At the r2SCAN+U level, SrTiF4 in I41/amd shows a formation energy of -3.76 eV per atom.

At the r²SCAN level, SnNb3S6 in R-3m shows a formation energy of -1.11 eV per atom.

At the HSE06 level, HfO2 in C2/c shows a formation energy of -3.57 eV per atom. In experiments on HfO2 (hafnia), the formation enthalpy is -1113 kJ/mol (298.15 K).

At the r²SCAN level, Au2InGa3 in Pn-3m shows a formation energy of -0.21 eV per atom.

According to r²SCAN, CaRu2B2 in P2/m has a formation energy of -0.31 eV per atom.

At the r²SCAN level, Ba3Er4O9 in R3 shows a formation energy of -3.54 eV per atom.

According to r²SCAN, Mn3Ir4 in Immm has a formation energy of -0.37 eV per atom.

According to r2SCAN+U, orthorhombic LuFeO3 has a formation energy of -2.84 eV per atom.

According to PBE, NaGd2CrS5 in Cmcm has a formation energy of -1.49 eV per atom.

According to PBE0, Li2BeOF2 in R3m has a formation energy of -2.97 eV per atom.

At the HSE06 level, Sr2Ge3O8 in R-3m shows a formation energy of -2.10 eV per atom.

According to r²SCAN, NaPdPtZn3 in C2221 has a formation energy of -0.43 eV per atom.

At the r²SCAN level, YScPdCu in P4/nmm shows a formation energy of -0.56 eV per atom.

According to r2SCAN+rVV10, MgZn2P2 in P-3m1 has a formation energy of -0.48 eV per atom.

At the r²SCAN level, NbSiO4 in I41/amd shows a formation energy of -2.81 eV per atom.

According to optB86b-vdW, Ca3InTeI5 in R3m has a formation energy of -1.43 eV per atom.

According to r2SCAN+U, HgFeOF2 in I4122 has a formation energy of -1.84 eV per atom.

At the r2SCAN+rVV10 level, NbSeI3 in C2/c shows a formation energy of -0.63 eV per atom.

At the r²SCAN level, Lu2Fe17 in R-3m shows a formation energy of -0.01 eV per atom.

According to r²SCAN, AlAsO4 in C2221 has a formation energy of -2.16 eV per atom. Experimentally, AlAsO4 (P3121) has a formation enthalpy of -1431.1 kJ/mol (298.15 K).

At the r2SCAN+D4 level, LiOH·H2O in Cmc21 shows a formation energy of -1.31 eV per atom. As measured, LiOH(H2O) (C2/m) has a formation enthalpy of -188.77 kcal/mol (single crystal, 298 K).

At the HSE06 level, Lu3O4F in R-3m shows a formation energy of -3.64 eV per atom.

According to r²SCAN, Ba2ZrSi2O8 in P4bm has a formation energy of -3.33 eV per atom.

According to r2SCAN+U, Mn3VO6 in P-3m1 has a formation energy of -2.11 eV per atom.

According to r²SCAN, Au2Ga2Sb in P63/mmc has a formation energy of -0.14 eV per atom.

According to PBE, K2ReN3 in Cmc21 has a formation energy of -0.32 eV per atom.

At the r2SCAN+D4 level, (HNO3)2(Cl2) in P21/c shows a formation energy of -0.40 eV per atom.

At the r²SCAN level, MoB3P5 in P3m1 shows a formation energy of -0.47 eV per atom.

According to r2SCAN+D4, Bi4Ge5Te11 in R-3m has a formation energy of -0.13 eV per atom.

According to PBE, Lu3Y2P4 in P-3m1 has a formation energy of -1.40 eV per atom.

At the HSE06 level, RbLaS2 in R-3m shows a formation energy of -2.09 eV per atom.

According to r²SCAN, NbNi8 in I4/mmm has a formation energy of -0.10 eV per atom.